double perovskite La2MgSnO6 was studied in HSE06, where its formation enthalpy equals -2.9 eV per atom.
Sc2Mg2Ag (#139) was studied in r2SCAN, where its formation enthalpy equals -0.1 eV per atom.